Calculated properties

We ran PBEsol ΔSCF on r²SCAN+rVV10 geometries on a Cl atom (bonded to Hf; accepting an H bond from O; Cl-Hf 2.37 Å; one of 2 alike) of intact adsorbed HfCl4 on α-cristobalite SiO₂(101) surface with 4.9 single silanol groups per nm² (coverage 0.61 per nm²) (remark: not checked against measurements) and found that its Cl 2p3/2 CLS vs. Hf-bonded Cl in gas-phase HfCl₄ is -1.30 eV.